Task: estimate the DFT (PBEsol) result for random substitution of copper by iodine in copper (Cu) (space group #225) (N_defects/N_sites = 5.8/100) (remark: the lattice partly rebuilt itself on relaxing; a cell changed shape, which a film might not allow; not fully relaxed).
Answer: typical nearest-neighbour I–I separation 3.42 Å, typical shortest I–Cu distance for each I atom 2.58 Å and typical nearest-neighbour Cu–Cu separation 2.45 Å